Computed values

Task: estimate the PBEsol on HSE06 geometries result for a complex of an yttrium-for-aluminum substitution and the aluminum vacancy (YAl–VAl) in wurtzite AlN (defect charge -1, total spin 1, approximate point group Cs).
Answer: total spin population on the Al atoms 0.05 electrons, total spin population on the N atoms 1.94 electrons and total spin population on the Y atoms 0.01 electrons